Calculated properties

## RhTaBaO₆(112̄0) (P312, #149), 10.5 Å film
PET-OMat-S (machine-learned potential) results
surface energy σ: 0.5 J/m2